Within PBEsol on HSE06 geometries, Au in an interstitial position (Au_i) in 4H-SiC (4H polytype, charge +2, spin 1/2, about Cs symmetry, nucleus: Au with 4 C at 2.04 to 2.38 Å and 1 Si at 2.31 Å, part of the defect, 2.1 Å from the atom with the most spin) (remark: transition-metal guests' couplings missed their lab check; rough, as it's sensitive to the k-mesh; the orbital term is left out, and may be large) is found to have an isotropic hyperfine parameter a for ¹⁹⁷Au of 4.25 MHz and a b(¹⁹⁷Au) (A_∥ = A_iso + 2b) of 18.6 MHz.

Zn on Ge's site at the Lomer edge dislocation in Ge (space group Fd-3m) (Burgers vector 1/2⟨110⟩, line along ⟨110⟩, glide plane (001), core structure: 5/7 ring, one defect per 16.1 Å of line) was studied in DFT (r2SCAN) (remark: the crystal between the cell's cores is strongly sheared), where its Zn nearest-neighbour distance at the dislocation core (q = -2) equals 2.48 Å, its Löwdin atomic charge of Zn at the dislocation core (defect charge state -2) equals 1.21 e, its distance of the lowest-energy site from the dislocation core centre, charge state -2 equals 2.8 Å and its excess Voronoi volume of its most stable site in the clean dislocation core, for charge state -2 equals 22.3 %.

Within PBEsol ΔSCF on r2SCAN+rVV10 geometries, a C atom (in C12H10Co2O6; bonded to C, O and Co, and to Al of the surface; one of 2 alike) of reacted dicobalt hexacarbonyl tert-butylacetylene (rearranged) on clean Al(111) (surface concentration Γ = 0.91 nm⁻²) (remark: not checked against measurements; other products may be lower) is found to have a core-level C 1s binding-energy shift (relative to C bonded to O and Co in gaseous CCTBA, a mean over 6 such atoms, after adding the adsorbate-free surface's work function) of -3.99 eV.

Within PBEsol + non-self-consistent spin-orbit coupling on rescaled r2SCAN geometries, an unsupported nanowire of diameter 0.63 nm with its axis along [100], made of Ru2Al3 (space group I4/mmm, tetragonal) (7 atoms/cell, cell formula Al4Ru3, 300 K, I ∥ wire axis) (remark: not checked against measurements; its moments gain little, and may vanish with more k-points; run without spin, though it may be magnetic) is found to have a G_ball of 3.66 G₀, a G_ballistic/A of 0.924 ×10¹⁵ S/m², a ballistic conductance per area normalized to the bulk value of 1.88 and a σ/σ_bulk in the constant relaxation time approximation with τ = τ_bulk of 0.917.

CH3Br* dissociation to CH3* + Br* at the (110) surface of tungsten was studied in rev-vdW-DF2 (remark: not checked against measurements), where its ΔE of reaction with adsorbates at infinite separation equals -2.37 eV.

Within r2SCAN on HSE06 geometries, H in an interstitial position adjacent to substitutional La on the Hf site (H_i–La_Hf) in hafnon (HfSiO4) (charge state -1, total spin 1/2, approximate point group C1) (remark: this charge is never the stable one) is found to have a total hydrogen spin population of 0.59 electrons, a total hafnium spin population of 0.02 electrons, a total lanthanum spin population of 0.00 electrons, a total oxygen spin population of 0.40 electrons and a total silicon spin population of 0.00 electrons.

The reaction B(CH3)3(g) → B(CH3)2* + CH3* (dissociative adsorption) at two bonded surface atoms (bare C and bare C) on otherwise H-passivated C(110) diamond surface (surface supercell of 1.07 nm²) was studied in transition-state theory on ωB97M-V//r2SCAN+rVV10 (remark: r2SCAN+rVV10 missed its lab check on barriers; a higher saddle may lie on the way), where its log10 of the surface reaction rate constant in s⁻¹, starting from the adsorbed state, at 700 °C equals 6.4, its log10 of the surface reaction rate constant in s⁻¹, starting from the adsorbed state, at 900 °C equals 7.4 and its log10 of the surface reaction rate constant in s⁻¹, starting from the adsorbed state, at 1100 °C equals 8.1.

Within rev-vdW-DF2, a SnSSe (S-Sn-Se from the bottom) on ZrSe2 bilayer sliding from AbC AcB to AbC BaC stacking (bottom-up stacking notation, uppercase anions, strained into a commensurate 1×1 cell) (remark: not checked against measurements; rough, as the gap is nearly or fully closed) is found to have a change in the potential step ΔV = V(vacuum above) − V(vacuum below) of -155.2 mV and a switchable 2D polarisation (half the magnitude of the change in vertical dipole per unit area) of 0.687 pC/m.

tetramethylethylenediamine (tmeda*) → CH3N(CH3)CH2CHN(CH3)CH3* + H* on Co/Si-terminated CoSi2(110) (tmeda: tetramethylethylenediamine) was studied in rev-vdW-DF2, where its C–H distance in the transition state, breaking bond equals 1.65 Å, its transition-state imaginary-mode wavenumber with immobile slab atoms, sign dropped equals 835 cm-1, its transition-state net Bader charge of the adsorbate equals -0.07 e and its zero-point vibrational energy correction to the forward reaction barrier equals -0.21 eV.

a regular C–C bond in the near-interface region of SiO2-covered 4H-SiC polar surfaces (structural model 4) (1.1 Å into the 4H-SiC from interface 1, the Si face, (0001), of 4H-SiC against SiO2, total charge 0, reaction: C-C + H2S → C-SH + H-C) was studied in r2SCAN+rVV10 (remark: one path at one site in one model; an end point may not be fully relaxed; more than one step, with one saddle converged; not checked against measurements), where its TS energy referenced to the separated reactants, neutral site and gas-phase H2S equals 4.00 eV.

The reaction O-Mn(C5H5)* + N2H4 → O-Mn(NHNH2)* + CpH (co-reactant's ligand exchange; following O-H* + MnCp2 → O-Mn(C5H5)* + CpH; the grafted Mn is bonded to one O and one OH of the surface) on hydroxylated α-cristobalite SiO2(101) with 4.9 single silanols per nm² (surface supercell of 1.63 nm²) was studied in transition-state theory on HSE06-D3(BJ)//r2SCAN+rVV10 (remark: r2SCAN+rVV10 missed its lab check on barriers; the products lie above the transition state; the reference surface isn't in its lowest form), where its log10 of the surface reaction rate constant in s⁻¹, starting from the adsorbed state, at 400 °C equals 5.1.

An O atom (bonded to 4 In; 3.45 Å from the defect) at an O vacancy (charge 0; the missing O was bonded to 4 In; nearest metals In at 1.7 Å, In at 2.0 Å, In at 2.3 Å, In at 2.7 Å and In at 3.4 Å) in am-In2O3 was studied in DFT (r2SCAN) (remark: such values missed their lab check; a learned potential made the glass; the sign means little, as η is near 1), where its ¹⁷O quadrupolar coupling constant C_Q equals 1.36 MHz and its η (EFG) equals 0.96.